When an O vacancy with added 2 H near the interface of amorphous HfO2 on amorphous SiO2 (0.8 Å into the amorphous SiO2 from interface 1) is calculated with r2SCAN (remark: one site in one model; a metastable level in HSE06; the same calculation in HSE06 missed its lab check), the transition level above valence band of amorphous HfO2 (+2/+1) is 3.85 eV and the transition level above valence band of amorphous HfO2 (+1/0) is 0.60 eV.